First-principles data

[r2SCAN+rVV10] Sn_5 on clean distorted-cubic TaN(100), adsorption only, no surface reaction (remark: this method missed its lab check; the slab's magnetism may be an artefact; a soft, vacancy-free slab, unlike the real crystal): energy of the heaped or upright form less the flat-lying form = 0.39 eV
[scalar-relativistic CCSD(T)] free pair of neutral chlorine and bromine atoms, lowest state identified, atoms colliding head-on, vs. initial relative kinetic energy (remark: not checked against measurements): turning-point distance for a collision energy of 1000 eV = 0.526 Å
[RPBE//rev-vdW-DF2] Ni(tmeda)(CH3)Cl adsorbed on Al/Ni-terminated NiAl(110), tmeda: tetramethylethylenediamine (remark: the same calculation in rev-vdW-DF2 missed its lab check; a bond is so stretched that an adsorbate may be little more than its pieces): formation energy referenced to solid Ni and gas-phase CH4, NH3, HCl and H2 = 8.38 eV
[r2SCAN+rVV10] Ge(100)-(2×1) with H-Ge-Ge-H surface dimers, reaction Ge-H* + InMe3 → Ge-InMe2* + CH4 (ligand exchange on a hydrogen-ended surface), in-plane supercell area 1.28 nm² (remark: not checked against measurements): adsorption energy before reaction (negative if bound) = -0.56 eV, reaction energy with both reactants and products at infinite separation = -1.49 eV, energy change from separated reactants to products still adsorbed on the surface = -1.66 eV, energy required to desorb the gaseous product = 0.16 eV
[r2SCAN+rVV10] hydroxylated wurtzite ZnO(0001) (5.6 bridging OH/nm²), surface Zn atom (bonded to 3 O, and to N of the adsorbate; 1.1 Å below the adsorbate-free surface's top heavy atom) beside the adsorbed product of the step OH* + aniline → NHPh* + H2O, adsorbate coverage of 0.92 per nm² (remark: the slab has an unscreened polarization field; the product may have lower forms): d_min(Zn–O) = 2.01 Å, max. Zn-O bond distance = 2.04 Å, length of the Zn-N bond to the adsorbed species = 1.95 Å
[r2SCAN+rVV10//rev-vdW-DF2] the reaction MoI2* + H* → MoI* + HI* on Mo(111) (remark: this method puts whole depositions too far uphill): energy change of the surface reaction, each species adsorbed on its own = 2.65 eV
[PBEsol + non-self-consistent spin-orbit coupling on rescaled r2SCAN geometries] Pd2Si (P-62m), free-standing 0.9 nm thick (0001) film, 5 atomic layers, both faces Pd/Si-terminated and cut 1.75 Å above the next Pd/Si layer, 300 K, current along [11-20] (remark: not checked against measurements): Sharvin conductance per unit width = 3.68 G₀/nm, ballistic conductance per unit area = 0.321 ×10¹⁵ S/m², ballistic conductance per area normalized to the bulk value = 0.917, CRTA conductivity divided by the bulk value at identical τ = 0.917
[DFT-r2SCAN] 4H-SiC, interstitial carbon complexed with arsenic incorporated on the silicon sublattice, 4H structure, charge state -1, at the silicon site coordinated by 4 carbon atoms at 1.89 to 1.90 Å (remark: such values missed their lab check): C 1s binding energy shift relative to defect-free bulk in the initial-state approximation (single atom 3.3 Å from the defect centre) = -0.71 eV, C 1s binding energy shift relative to defect-free bulk in the initial-state approximation (single atom 4.4 Å from the defect centre) = -0.78 eV, C 1s binding energy shift relative to defect-free bulk in the initial-state approximation (single atom 4.5 Å from the defect centre) = -0.71 eV
[LAK + Boltzmann transport] TiSi (FeB-type) (010) plane, no roughness or adsorbates, minimal surface repeat unit (remark: the same calculation in r2SCAN missed its lab check on pure metals): 1 − p, with p the Fuchs specularity parameter (0 for specular reflection) = 0.341, excess resistivity × film thickness per surface, thick-film limit, mean over current directions = 21.92 μΩ cm nm, (ρ − ρ_bulk)·d per surface of a thick film, current parallel to [001] = 26.38 μΩ cm nm, (ρ − ρ_bulk)·d per surface of a thick film, current parallel to [100] = 17.57 μΩ cm nm, unrelaxed 1 − p, with p the Fuchs specularity parameter (0 for specular reflection) = 0.342, resistivity increase due to surface scattering times film thickness, per surface, for thick films with specularity set to zero = 64.30 μΩ cm nm
[DFT-r2SCAN] an O vacancy near the interface of amorphous SiO2 on amorphous InGaZnO4 (model 2), 0.5 Å into the amorphous InGaZnO4 from interface 1, total charge +2, reaction: H in the O vacancy + H on a nearby anion → the vacancy + H2 (remark: one path at one site in one model; not checked against measurements): energy of the transition state relative to the final state = 0.80 eV
[r2SCAN molecular dynamics] MgO (Fm-3m), recoiling O atom, bonded to 6 Mg, 184-atom cell at 0 K, kicked along [0.2 -0.44 1], 26° from pointing at a bonded neighbour, on a line that passes 0.8 Å from the Mg atom 4.6 Å ahead: max. PKA displacement (E_PKA = 11.9 eV) = 1.14 Å, max. PKA displacement (E_PKA = 17.2 eV) = 1.43 Å, max. PKA displacement (E_PKA = 20.6 eV) = 1.65 Å, max. PKA displacement (E_PKA = 24.8 eV) = 2.00 Å, max. PKA displacement (E_PKA = 29.7 eV) = 2.65 Å, max. PKA displacement (E_PKA = 35.7 eV) = 3.53 Å
[PBEsol + Boltzmann transport with a constant mean free path] ZrNiSi (Pnma), r2SCAN structure, axes b < a < c (remark: the same calculation in r2SCAN missed its lab check): ordinary Hall coefficient for B ∥ a and ωcτ ≪ 1 at 295 K (RH < 0 for electrons) = -92.8 ×10⁻¹⁰ m³/C, ordinary low-field Hall coefficient RH for B ∥ b at 295 K (negative for electrons) = -7.56 ×10⁻¹⁰ m³/C, low-field ordinary Hall coeff. (295 K, B ∥ c, n-type negative) = 36.1 ×10⁻¹⁰ m³/C, direction-averaged ordinary low-field Hall coefficient RH at 295 K (negative for electrons) = -21.4 ×10⁻¹⁰ m³/C
[DFT-r2SCAN] CoSi2 (Fm-3m), Mn on Co's site (remark: not checked against measurements): formation energy relative to the most stable Mn site in the extreme Co-rich limit, where a native defect has zero formation energy = 1.44 eV, formation energy relative to the most stable Mn site in the extreme Si-rich limit, where a native defect has zero formation energy = 0.50 eV, defect formation energy relative to the lowest-energy Mn site, with chemical potentials halfway between their extremes = 0.97 eV
[r2SCAN+rVV10] single Fe adatom on free-standing graphene containing a reconstructed V2(555-777) divacancy, in its adsorbed configuration (remark: this method missed its lab check): distance from the sheet's mid-plane = 1.43 Å
[rev-vdW-DF2] Al(N(CH3)2)(C2H5)/γ-TiAl(110) (Al termination): net charge of the adsorbed species by Bader analysis = -0.48 e, ΔΦ_ads at an area of 1.37 nm² per adsorbate = -0.35 eV, highest harmonic vibrational frequency of the adsorbate = 2983 cm-1
[transition-state theory on r2SCAN+rVV10] amorphous Ta2O5 with 4.7 OH per nm², reaction O-H* + Hf(OiPr)4 → O-Hf(OiPr)3* + iPrOH (Hf(OiPr)4 = tetraisopropoxohafnium), 1.27 nm² cell, gas at 10 Pa (remark: not checked against measurements; an upper limit; one patch of a glass that a learned potential made; the path is probably at a poor site; the slab has a lower form): Arrhenius activation energy for desorption of the gaseous product at 250 °C = 0.52 eV, log₁₀ of the Arrhenius prefactor for desorption of the gaseous reaction product, in s⁻¹, at 250 °C = 17.1, log10 of the desorption rate constant of the gaseous product in s⁻¹ at 250 °C = 12.0
[LAK] BaRh3Pb6 (Cmcm, No. 63), relaxed using the r2SCAN functional, c the shortest axis and b the longest: product of bulk resistivity and electron mean free path for current along a, with constant mean free path = 26.7 ×10⁻¹⁶ Ω m², resistivity–mean free path product for transport along b, constant-λ approximation = 140 ×10⁻¹⁶ Ω m², resistivity–mean free path product for transport along c, constant-λ approximation = 14.1 ×10⁻¹⁶ Ω m², ρ0λ from the directionally averaged conductivity in the constant-mean-free-path approximation = 25.9 ×10⁻¹⁶ Ω m²
[HISS + one-dimensional multiphonon theory with HSE06 coupling] sinoite (Si2N2O), oxygen-site vacancy, net spin moment: 0 μB for charge +2, 1 μB for charge +1 (remark: one charge is never the lowest (negative U); the repulsion is overstated; such values missed their lab check badly, and real capture can be far faster): σp(T = 300 K) for direct multiphonon capture of a hole at a defect of charge +1 = 1.8e-21 cm²
[HISS] F interstitial in an amorphous In-Zn mixed oxide (In:Zn = 1:2 by moles of metal), fluoride site in the -1 state, F–cation distances 1.98 Å (Zn), 2.03 Å (Zn), 2.22 Å (In), EF at the CB edge, w.r.t. ½F2 (remark: a learned potential made the glass; not checked against measurements; one site in one model): charged-state formation energy (q = -1) = -3.65 eV
[DFT-HSE06] ordered Hf0.5Zr0.5O2 (Cmmm, No. 65), bromine incorporated on the oxygen sublattice, Wyckoff site 4g with 1 Hf and 2 Zr neighbors at an average distance of 2.10 Å (remark: a lower state may be missing; a charge may not be stable; the host's gap may be too narrow; this method missed its lab check): ε(1+/0) − Ev = 4.97 eV, Ec − ε(1+/0) = 0.35 eV, ε(0/1-) − Ev = 5.00 eV, Ec − ε(0/1-) = 0.31 eV
[RPBE on r2SCAN+rVV10 geometries] short-circuited TiN(111)/Hf0.5Zr0.5O2(001)/TiN(111) capacitor with a polar Pca2_1 film and Ti-terminated electrodes, t = 8 cation layers, ordered alloy, B1 TiN strain-matched to the film, abrupt monodomain model, P = 0 for cubic fluorite, 1/2 excess F per outermost cation at the top interface, P pointing from top to bottom (remark: not checked against measurements): out-of-plane internal field E_int in the film (positive if parallel to the polarization) = -0.1 MV/cm
[ωB97M-V//ωB97X-D3(BJ)] reaction Zn(C2H5)2(g) + SiHCl3(g) → Zn(SiCl3)(C2H5)(g) + C2H6(g) (remark: not checked against measurements): ΔH of reaction at 298 K = -57.2 kJ mol⁻¹, reaction free energy ΔG at 100 °C and 1 bar = -52.5 kJ mol⁻¹, reaction free energy ΔG at 200 °C and 1 bar = -50.5 kJ mol⁻¹, reaction free energy ΔG at 300 °C and 1 bar = -48.4 kJ mol⁻¹, reaction free energy ΔG at 400 °C and 1 bar = -46.2 kJ mol⁻¹
[harmonic transition-state theory on r2SCAN+rVV10//rev-vdW-DF2] SiFI3* → SiFI2* + I* on the Si-terminated tetragonal WSi2(112) surface (remark: the same calculation in rev-vdW-DF2 missed its lab check on barriers; the surface itself rearranges; the saddle is mainly another motion than the bond's breaking): lg(k_rev/s⁻¹) at 300 °C, site-normalised, unit coverages = -7.1
[r2SCAN+rVV10] substrate-free MoS2 monolayer with sulfur vacancies on 1/16 of its top-face S sites and adsorbed XeF2, undissociated, 0.72 molecules/nm² (remark: at best metastable, as a reacted form is lower in r2SCAN+rVV10): surface deformation energy = 0.00 eV, ΔE_def of the adsorbate = 0.00 eV, interaction energy between the deformed adsorbate and the deformed surface = -0.33 eV, nonlocal vdW term of the adsorption energy = -0.23 eV, change in zero-point energy upon adsorption = 0.01 eV, highest harmonic wavenumber of the adsorbate = 534 cm-1
[r2SCAN+rVV10] a-Si3N4 with 4.3 NH2/nm² and 4.3 NH/nm², reaction triazole → C2H2N3* + H* (by N-H scission, opening one of the surface's Si-N bonds; triazole = 1,2,4-triazole), in-plane cell area 1.16 nm² (remark: not checked against measurements; its edge-sharing tetrahedra may be unusually reactive; one patch of a glass that a learned potential made; the slab has a lower form): reaction energy with the products still adsorbed, referenced to the separated reactants = -0.95 eV
[DD-r2SCAN] C (Fd-3m), Be on C's site, in its lowest form at each charge (remark: the spin is unsure): lowest principal elastic dipole moment at charge 0 (positive sign: defect expands the lattice) = 9.6 eV, second-largest principal component of the elastic dipole tensor for charge state 0 (positive if the defect expands the lattice) = 9.6 eV, largest principal value of the elastic dipole tensor in charge state 0 (positive for lattice expansion) = 18.9 eV
[LC-ωPBE-D3(BJ)/SMD//B3LYP-D4] OH⁻-induced splitting of the Si–N bond of the water-solvated silicon nitride cluster Si(OH)3-NH2, 4 additional explicit water molecules, 1 M etchant, associative mechanism (remark: this method missed its lab check; ωB97M-V's Si-N barriers are far below those from measured etch rates): largest free energy barrier at 25 °C measured from the reactants or any preceding minimum = 48.1 kJ mol⁻¹, log10 of the pseudo-first-order Eyring rate constant per bond in s⁻¹ at 25 °C and 1 mol/L etchant = 4.4
[HISS] O interstitial in an amorphous In-Ga mixed oxide (In:Ga = 3:1 by moles of metal), peroxo site, q = 0 geometry: d(O–Ga) = 2.07 Å, d(O–In) = 2.25 and 2.61 Å, d(O′–In) = 2.05 and 2.19 Å (remark: a learned potential made the glass; not checked against measurements, and a related check on crystals missed; one site in one model): Ec − ε(0/2-) = 1.01 eV, ε(0/2-) − Ev = 2.21 eV
[DFT-HSE06] wurtzite ZnO with La on 12.5% of the cation sites and compensating vacancies on 6.25% of the cation sites, stress-free, one quasi-random Zn39La6O48 cell (remark: not checked against measurements): piezoelectric coupling coefficient kt^2 = 6.6 %
[ωB97M-V//ωB97X-D3(BJ)] gas-phase dissociation Mo(acac)⁺ → Mo⁺ + acac, acac: acetylacetonato (remark: not checked against measurements): ΔE of dissociation at 0 K = 4.74 eV
[LC-ωPBE-D3(BJ)/SMD//B3LYP-D4] H3O⁺-promoted hydrolysis of the Si–N bond of the Si3N4 model cluster Si(NH2)3-NHSi(OH)3 in water, 3 additional explicit water molecules, 1 M etchant, associative mechanism (remark: this method missed its lab check; the change with temperature is unreliable; probably overstates the barrier, as another protonated group would leave first; ωB97M-V's Si-N barriers are far below those from measured etch rates): log10 of the pseudo-first-order Eyring rate constant per bond in s⁻¹ at 80 °C and 1 mol/L etchant = 3.4, log10 of the pseudo-first-order Eyring rate constant per bond in s⁻¹ at 160 °C and 1 mol/L etchant = 5.0
[scalar-relativistic ωB97M-V] free pair of neutral cesium and tungsten atoms, pair energy minus the sum of the isolated-atom energies, lowest state found (remark: not checked against measurements): V(r = 0.4 Å) = 8612.6 eV, V(r = 0.45 Å) = 5961.0 eV, V(r = 0.5 Å) = 4272.4 eV, V(r = 0.6 Å) = 2355.5 eV, V(r = 0.7 Å) = 1356.5 eV, V(r = 0.8 Å) = 808.0 eV